DFT results

crystal	space group	system	functional	remark	result
gas-phase dissociation BMeBr2 → BBr2 + CH3	-	-	r²SCAN-D4//ωB97X-D3(BJ)	not checked against measurements	bond dissociation energy at 0 K 4.11 eV
Si vacancy in the terminating Si layer of C49 HfSi2(021)	-	unreconstructed surface	r²SCAN + transition-state theory with r²SCAN vibrations	this method missed its lab check on pure metals' adatoms; another, rearranged cut of this plane is lower; this ideal face wouldn't be stable in equilibrium	log10 of the defect's own diffusion coefficient in cm²/s at 300 °C (along [100]) -10.4; log10 of the surface mass-transport diffusivity δD in cm³/s at 100 °C (along [100], stoichiometric crystal) -31.0; log10 of the surface mass-transport diffusivity δD in cm³/s at 300 °C (along [100], stoichiometric crystal) -23.6; log10 of the surface mass-transport diffusivity δD in cm³/s at 400 °C (along [100], stoichiometric crystal) -21.5
clean Cu(111)	-	bis(cyclopentadienyl)ruthenium adsorbed on a full inhibitor layer of 3-hexyne (bound by hexyne → C6H9* + ½ H2; 2.7 per nm²), less one molecule per cell,, lateral cell area 1.48 nm², under 10 Pa of gas	transition-state theory on rev-vdW-DF2//r²SCAN+rVV10	not checked against measurements; with estimated vibrations	log10 of the equilibrium fractional coverage by the intact molecule, ignoring reactions (250 °C) -6.1
the gas-phase reaction Al(N(CH3)2)F2 → Al(CH3N)F2 + CH3	-	-	ωB97M(2)//PBE0-D3(BJ)	not checked against measurements	reaction enthalpy at 298 K 382.0 kJ/mol
a C vacancy near the interface of SiO2 on the polar faces of 4H-SiC	-	5.8 Å into the 4H-SiC from interface 2, the C face, (000-1), of 4H-SiC against SiO2, at a site bonded to 4 Si	r2SCAN	one site in one model; the same calculation in HSE06 missed its lab check	effective correlation energy U (charge +1) 0.25 eV; effective correlation energy U (charge 0) 0.81 eV; effective correlation energy U (charge -1) 0.05 eV
4H-SiC	P63mc	interstitial Ir, in its lowest form at each charge	r2SCAN	not checked against measurements	lowest principal value of the elastic dipole (positive if it expands the crystal) (charge +1, Fermi level at the valence band top) 25.3 eV; middle principal value of the elastic dipole (positive if it expands the crystal) (charge +1, Fermi level at the valence band top) 31.4 eV; highest principal value of the elastic dipole (positive if it expands the crystal) (charge +1, Fermi level at the valence band top) 34.1 eV
diamond cubic Si	Fd-3m	Te on Si's site, charge +1, spin 1/2, about Td symmetry, nucleus: Si with 4 Si at 2.35 to 2.36 Å, 5.76 Å from the atom with the most spin, mean of 12 alike	r²SCAN on HSE06 geometries	probably depends on the cell's size; sensitive to the k-mesh	net spin on the atom (in its Voronoi cell) 0.005 electrons
cubic scandium oxide	-	vacant oxygen site (Va_O), defect charge of 0	r2SCAN	leaves out electrons in basins with no nucleus	Bader charge of O (one atom 3.4 Å from the defect's centre) -1.38 e; Bader charge of O (one atom 3.5 Å from the defect's centre) -1.39 e; Bader charge of O (one atom 3.6 Å from the defect's centre) -1.38 e; Bader charge of O (one atom 4.2 Å from the defect's centre) -1.38 e